Calculated properties

Sb substituting for Te (Sb_Te) (site 1 of 2) in Cd3SSeTe [P1, #1] (on 1 of 4 sublattice sites) was studied in PBEsol+D3 (remark: doubtful: the moment doesn't fit the electron count, so bands are partly filled on this k-mesh), where its total spin moment m_s of the cell equals 0.666 μ_B and its largest local magnetic moment (spin contribution) equals 0.283 μ_B.
Within DFT-LDA, the (100) Ga2AlP3 surface [Imm2, #44] (5.8 Å thin film) (remark: doubtful: it includes the strain energy of another functional's geometry) is found to have a specific surface energy of 1.1 J/m^2.
The (10-10) face of greenockite (cadmium sulphide) (3.6 Å thin film) was studied in HSE06@PBE, where its ionization energy equals 6.4 eV. In experiments on CdS (P63mc), the ionisation energy is 7.21 eV.
Within DFT (PBEsol), Ta2VC3 [Immm] is found to have a lattice parameter along the a axis of 3.083 Å, a b-axis lattice constant of 4.366 Å, a c-axis length of 9.232 Å, a D_calc of 12.00 g/cm3, a ⟨d_NN⟩ of 2.158 Å and a shortest interatomic distance d_min of 2.148 Å.